First-principles data

formula & symmetry & method & remark & bulk/shear modulus ratio & longitudinal sound velocity [km s⁻¹] & transverse sound velocity [km s⁻¹] & v$_m$ [km s⁻¹] & Debye temperature T$_D$ [K] & minimum lattice thermal conductivity [W/m-K] \\
\hline
MoK$_2$As$_2$O$_9$ & P2$_1$/c & r2SCAN & - & 1.93 & 4.25 & 2.35 & 2.62 & 310 & 0.79 \\
AlCrV$_3$ & C2/m & r2SCAN & metallic, and in good metals electrons carry most of the heat & 1.91 & 6.22 & 3.45 & 3.85 & 478 & 1.3 \\
Co$_2$Mg$_3$Y$_2$ & Cmmm & r2SCAN & metallic, and in good metals electrons carry most of the heat & 1.78 & 4.78 & 2.71 & 3.01 & 319 & 0.72 \\
YKCs$_2$As$_2$ & Ibam & r²SCAN+rVV10 & - & 2.26 & 2.78 & 1.47 & 1.64 & 145 & 0.28 \\
RhRuCoNb & Pmmm & r2SCAN & metallic, and in good metals electrons carry most of the heat & 2.06 & 6.09 & 3.31 & 3.69 & 457 & 1.2 \\
Hf$_6$CO & C2/m & r2SCAN & metallic, and in good metals electrons carry most of the heat & 2.68 & 4.20 & 2.09 & 2.35 & 268 & 0.69 \\
ordered LaIn$_{0.8}$Ga$_{0.2}$ & P4/mmm & r2SCAN & metallic, and in good metals electrons carry most of the heat & 2.34 & 3.49 & 1.82 & 2.04 & 195 & 0.41 \\
Pt$_4$Sc$_4$Y$_3$ & Immm & r2SCAN & metallic, and in good metals electrons carry most of the heat & 4.75 & 3.89 & 1.58 & 1.79 & 190 & 0.50 \\
Pt$_3$LaCa$_2$ & Cmmm & r2SCAN & metallic, and in good metals electrons carry most of the heat & 2.71 & 3.44 & 1.71 & 1.92 & 204 & 0.48 \\
TaCuAg$_2$Te$_4$ & P$\bar{4}$2m & r²SCAN+rVV10 & - & 1.90 & 2.60 & 1.44 & 1.61 & 155 & 0.32 \\
Al$_2$In$_2$Sr & I4/mmm & r2SCAN & metallic, and in good metals electrons carry most of the heat & 2.00 & 4.14 & 2.27 & 2.53 & 256 & 0.56 \\
ZnSnF6 & R-3 & r2SCAN & - & 0.94 & 3.67 & 2.43 & 2.66 & 335 & 0.85 \\
Y2CrMnSi2C & Cm & r2SCAN & metallic, and in good metals electrons carry most of the heat & 1.32 & 6.43 & 3.95 & 4.35 & 509 & 1.2 \\
Pt$_4$RuLa$_7$ & Cm & r2SCAN & metallic, and in good metals electrons carry most of the heat & 3.63 & 2.99 & 1.34 & 1.52 & 147 & 0.33 \\
Ca$_4$LiB$_3$N$_6$ & Im$\bar{3}$m & r2SCAN & - & 1.74 & 7.81 & 4.45 & 4.95 & 632 & 1.7 \\
CaWSbO6 & C2/c & r²SCAN+U & - & 2.54 & 5.16 & 2.62 & 2.93 & 368 & 1.0 \\
Ta$_2$Ca$_4$O$_9$ & P6$_3$/m & r2SCAN & - & 2.05 & 5.79 & 3.15 & 3.51 & 435 & 1.2 \\
PdZrSi & Pnma & r2SCAN & metallic, and in good metals electrons carry most of the heat & 1.76 & 6.30 & 3.59 & 3.99 & 467 & 1.2 \\
IrNiCrV & Pmmm & r2SCAN & metallic, and in good metals electrons carry most of the heat & 1.89 & 5.54 & 3.09 & 3.44 & 439 & 1.2 \\
MgTi3Ni4 & R-3m & r2SCAN & metallic, and in good metals electrons carry most of the heat & 2.48 & 5.97 & 3.06 & 3.43 & 429 & 1.2 \\
C4H6O4 & P21/c & r²SCAN+rVV10 & - & 1.84 & 4.93 & 2.77 & 3.08 & 458 & 1.5 \\
CaSiB$_2$O$_6$ & R$\bar{3}$ & r2SCAN & - & 1.84 & 9.00 & 5.05 & 5.62 & 793 & 2.4 \\
strontium hydroxide (Sr(OH)$_2$) & Pnma & r2SCAN & - & 1.83 & 4.65 & 2.61 & 2.91 & 382 & 1.1 \\
Ag$_4$ScY & C2/m & r2SCAN & metallic, and in good metals electrons carry most of the heat & 2.50 & 4.17 & 2.13 & 2.39 & 262 & 0.64 \\
Hf$_3$ScS$_6$ & C2/m & r2SCAN & metallic, and in good metals electrons carry most of the heat & 1.54 & 4.95 & 2.92 & 3.23 & 354 & 0.81 \\
Ga$_4$IrRhY$_2$ & Amm2 & r2SCAN & metallic, and in good metals electrons carry most of the heat & 3.13 & 4.21 & 1.99 & 2.24 & 254 & 0.66 \\
Al$_2$GaCu$_8$ & C2/m & r2SCAN & metallic, and in good metals electrons carry most of the heat & 3.05 & 5.21 & 2.49 & 2.80 & 362 & 1.1 \\
In$_3$CoLa$_3$Si$_2$ & P$\bar{6}$2m & r2SCAN & metallic, and in good metals electrons carry most of the heat & 1.53 & 4.43 & 2.62 & 2.90 & 300 & 0.65 \\
InPtPd$_4$ & Cmmm & r2SCAN & metallic, and in good metals electrons carry most of the heat & 3.67 & 4.35 & 1.95 & 2.20 & 261 & 0.73 \\
Al$_{10}$Cr$_2$Ca & P4/nmm & r2SCAN & metallic, and in good metals electrons carry most of the heat & 1.36 & 7.22 & 4.40 & 4.86 & 567 & 1.4 \\
Ga$_2$Mg$_3$Y & Immm & r2SCAN & metallic, and in good metals electrons carry most of the heat & 1.49 & 5.18 & 3.08 & 3.41 & 364 & 0.81 \\
BiYO$_3$ & R3c & r2SCAN & - & 1.80 & 3.41 & 1.93 & 2.15 & 254 & 0.64 \\